Crystal & Symmetry & System & Method & Remark & Result \\
\hline
monoclinic ZrTa$_{3}$C$_{4}$ & P2$_{1}$/m & - & DFT (PBE) & - & separation of the closest pair of atoms 2.220 angstrom \\
ThSc & P4/mmm & - & PET-MAD-S 1.6 (machine-learned potential) & - & Hill shear modulus 24.01 GPa; Young's modulus E in the Hill approximation 61.85 GPa; Voigt-Reuss-Hill Poisson ratio ν$_{VRH}$ 0.288; longitudinal wave velocity of the polycrystalline aggregate 3.169 km/s; isotropic aggregate V$_{S}$ 1.730 km/s; Debye characteristic temperature from elastic data 187.7 K \\
trigonal HfSn$_{2}$S$_{5}$Se & P3m1 & neutral native hafnium interstitial, 36-atom cell & vdW-DF-cx & doubtful & total spin moment m$_{s}$ of the cell 0.337 μ_B; largest local magnetic moment (spin contribution) 0.051 μ_B \\
InGa4PAs4 & Cm & Zn substituting for Ga (site 2 of 4), 25% Zn & PBEsol+D3 & - & calculated width of the largest electronic gap close to E$_{F}$ 0.332 eV; calculated energy separation between the highest filled and lowest empty states 0.000 eV \\
monoclinic La$_{2}$Si$_{2}$O$_{7}$ (lanthanum pyrosilicate) & P2$_{1}$/m & bismuth incorporated on the silicon sublattice (site 2 of 2), 25% Bi & DFT (PBEsol) & - & total spin moment m$_{s}$ of the cell 1 μ_B; largest local magnetic moment (spin contribution) 0.263 μ_B \\
NbMo & Cmmm & (100) surface, 9.7 Å film & WC & - & work function φ 3.80 eV \\
face-centered cubic actinium(110) slab & - & 11.7 Å film & r2SCAN meta-GGA & - & work function φ 2.73 eV \\
tetragonal CeCuSb$_{2}$(100) slab & P4/nmm & 4.3 Å film & DFT (PBEsol) & - & work function φ 3.88 eV \\
Sr2HfRuO6 & I4/m & (100) surface, 11.2 Å film & DFT (PBEsol) & doubtful & density of states N(E) averaged over approximately E$_{F}$ ± 0.2 eV 0.217 states/eV per atom; degree of spin polarisation around E$_{F}$ -97.25 %; largest local magnetic moment (spin contribution) 0.980 μ_B \\
monoclinic VSnS$_{4}$ & P2/m & - & vdW-DF-cx & - & ΔE$_{f}$ -0.77 eV atom⁻¹ \\
monoclinic Ga$_{3}$Nb$_{3}$N$_{8}$ & Pm & - & DFT-LDA & doubtful: it includes the strain energy of another functional's geometry & ΔE$_{f}$ -0.81 eV atom⁻¹ \\
monoclinic ordered InTe$_{0.75}$S$_{0.25}$ & Pm & - & MACE-MPA-0+D3(BJ) (machine-learned potential) & - & B$_{0}$ 17 GPa \\
rhombohedral Mg$_{2}$BeZn$_{2}$S$_{5}$ & R3m & antimony incorporated on the sulfur sublattice (next to 1 Be and 3 Zn), 1 in 20 & DFT (PBEsol) & doubtful: the moment doesn't fit the electron count, so bands are partly filled on this k-mesh & total spin moment m$_{s}$ of the cell 0.556 μ_B; largest local magnetic moment (spin contribution) 0.075 μ_B \\
Sc4AlN5 & R-3m & Hg substituting for Al, 1 in 4 & DFT (PBEsol) & - & calculated energy separation between the highest filled and lowest empty states 0.000 eV \\
rhombohedral CuGaPCl(11$\bar{2}$0) slab & R3m & 3.9 Å film & DFT (PBE) & - & calculated band-gap energy 2.23 eV \\
orthorhombic ordered W$_{0.5}$Mo$_{0.5}$Si$_{2}$(110) slab & Cmme & 3.9 Å film & rev-vdW-DF2 & doubtful: it includes the strain energy of another functional's geometry & γ$_{surf}$ 2.65 J m-2 \\
ZrTiN2 & R-3m & (10-10) surface, 4.5 Å film & DFT (PBE) & - & γ$_{surf}$ 2.54 J m-2 \\
Ge3Si & P3m1 & (11-20) surface, 5.9 Å film, hydrogen-capped & DFT (PBE) & doubtful: it includes the strain energy of another functional's geometry & E$_{surf}$ with the bulk solid and H$_{2}$ molecules as reference states 0.292 J m-2 \\
B1 rubidium bromide(001) slab & - & 6.8 Å film & DFT (PBEsol) & - & nearest-neighbor distance averaged over all atoms 3.374 angstrom; slab thickness between the outermost nuclei 3.423 angstrom; separation of the closest pair of atoms 3.374 angstrom \\
monoclinic NbW$_{3}$S$_{8}$ & Cm & ultrathin sheet, 1 layer & DFT-LDA & - & work function φ 5.96 eV \\
monoclinic Ga$_{2}$NbSbO$_{8}$ & Cm & - & DFT (PBEsol) & - & lattice constant a 12.43 angstrom; unit-cell edge length b 3.840 angstrom; unit-cell edge length c 6.574 angstrom \\
trigonal NbWC(11$\bar{2}$0) slab & P3m1 & 6.2 Å film & DFT (PBEsol) & - & calculated band-gap energy 0.00 eV \\
monoclinic Hf$_{2}$TiMoC$_{4}$(010) slab & C2/m & 6.3 Å film & DFT (PBEsol) & - & nearest-neighbor distance averaged over all atoms 2.063 angstrom; slab thickness between the outermost nuclei 4.707 angstrom; separation of the closest pair of atoms 1.981 angstrom \\
monoclinic AuTlI$_{4}$ & P2$_{1}$/c & ultrathin sheet, 1 layer & rev-vdW-DF2 & - & electron affinity χ 5.43 eV \\
trigonal ordered In$_{0.5}$Ga$_{0.5}$As(11$\bar{2}$0) slab & P3m1 & 6.2 Å film & DFT (PBE) & - & ionization potential (IP) 5.21 eV \\
orthorhombic Al$_{3}$AsSb$_{2}$ & Imm2 & - & PBE+D3 & - & calculated lowest direct band-gap energy E$_{dir}$ 1.162 eV \\
orthorhombic HfSiO$_{4}$ (hafnium(IV) silicate) & Cmmm & (010)-oriented surface, 9.8 Å film & DFT (PBEsol) & - & ionization potential (IP) 6.84 eV \\
Y$_{2}$C (yttrium hypocarbide) & - & (11$\bar{2}$0)-oriented film, about 7 Å thick, with Sc for the outermost Y & HSE06 hybrid DFT & - & calculated band-gap energy 0.00 eV \\
Sn3Ge3N8 & R3 & O substituting for N (next to 3 Ge), 1 in 16 & DFT (PBEsol) & - & lattice constant a 10.16 angstrom; unit-cell edge length c 6.256 angstrom; mean distance between the dopant and its 3 nearest neighbours 2.045 angstrom; change in cell volume per atom 2.224 % \\
2H-carborundum & - & neutral carbon vacancy, under -0.75% of biaxial strain in the (0001) plane, 48-atom cell, Si-rich & PET-OMat-S (machine-learned potential) & - & E$_{form}$ 3.09 eV \\
CuTe (cupric telluride) & - & ultrathin sheet & DFT (PBEsol) & - & density of states N(E) averaged over approximately E$_{F}$ ± 0.4 eV 0.321 states/eV per atom \\
hexagonal HfSTe & P6$_{3}$mc & - & PBE+D3(BJ) & - & lattice constant a 3.667 angstrom; unit-cell edge length c 12.93 angstrom; crystal density 7.454 g/cm3; nearest-neighbor distance averaged over all atoms 2.662 angstrom; mean interlayer distance 6.467 angstrom \\